First-principles data

F11Hf2Nd in #72 was studied in r2SCAN meta-GGA, where its shear modulus equals 51 GPa and its elastic modulus (E) equals 128 GPa. GaGeHSr in #156 was studied in r²SCAN+rVV10, where its shear modulus equals 46 GPa and its elastic modulus (E) equals 107 GPa. Ag5Sn2 in C2/c was studied in r2SCAN meta-GGA, where its shear modulus equals 19 GPa and its elastic modulus (E) equals 53 GPa. Within r2SCAN meta-GGA, Cd3Cu2P10 in #160 is found to have a shear modulus of 47 GPa and an elastic modulus (E) of 115 GPa. 2H-AuAlO2 in P63/mmc was studied in r²SCAN+rVV10, where its shear modulus equals 78 GPa and its elastic modulus (E) equals 206 GPa. Within r2SCAN meta-GGA, Au7Ba12Ca in #148 is found to have a shear modulus of 8 GPa and an elastic modulus (E) of 20 GPa. BiGaO4 in #65 was studied in r2SCAN meta-GGA, where its shear modulus equals 83 GPa and its elastic modulus (E) equals 215 GPa. Within r²SCAN+rVV10, Al2MnRh in #123 is found to have a shear modulus of 98 GPa and an elastic modulus (E) of 236 GPa. B4VY in #55 was studied in r2SCAN meta-GGA, where its shear modulus equals 204 GPa and its elastic modulus (E) equals 464 GPa. Ni2Zn3Ge in Fd-3m was studied in r2SCAN meta-GGA, where its shear modulus equals 55 GPa and its elastic modulus (E) equals 145 GPa. Within r²SCAN+rVV10, AgNb2Te4 in #12 is found to have a shear modulus of 20 GPa and an elastic modulus (E) of 54 GPa. half-Heusler MgPtSb was studied in r2SCAN meta-GGA, where its shear modulus equals 40 GPa and its elastic modulus (E) equals 106 GPa. Within r²SCAN+rVV10, AgCdInMgTe4 in #82 is found to have a shear modulus of 13 GPa and an elastic modulus (E) of 36 GPa. Within r²SCAN+rVV10, Ti2ReOs in Fm-3m is found to have a shear modulus of 117 GPa and an elastic modulus (E) of 305 GPa. Within r²SCAN+rVV10, C6H8N4S in #14 is found to have a shear modulus of 5 GPa and an elastic modulus (E) of 14 GPa. Within r2SCAN meta-GGA, GeNb in #63 is found to have a shear modulus of 53 GPa and an elastic modulus (E) of 144 GPa. Ag2GaInO4 in #164 was studied in r2SCAN meta-GGA, where its shear modulus equals 35 GPa and its elastic modulus (E) equals 98 GPa. Within r2SCAN meta-GGA, santarosaite (B2CuO4) is found to have a shear modulus of 114 GPa and an elastic modulus (E) of 284 GPa. Within r²SCAN+rVV10, AsCdGaS in #160 is found to have a shear modulus of 30 GPa and an elastic modulus (E) of 80 GPa. Mg4TiN4 in Cmcm was studied in r²SCAN+rVV10, where its shear modulus equals 60 GPa and its elastic modulus (E) equals 158 GPa. Within r²SCAN+U, Ca7Ni12O32Ti in #8 is found to have a shear modulus of 58 GPa and an elastic modulus (E) of 154 GPa. Within r2SCAN meta-GGA, Nd5O12Ta2 in #12 is found to have a shear modulus of 64 GPa and an elastic modulus (E) of 169 GPa. ScGaO3 in P63cm was studied in r2SCAN meta-GGA, where its shear modulus equals 92 GPa and its elastic modulus (E) equals 239 GPa. Within r²SCAN+rVV10, Hf2N4Ti3 in #164 is found to have a shear modulus of 145 GPa and an elastic modulus (E) of 364 GPa.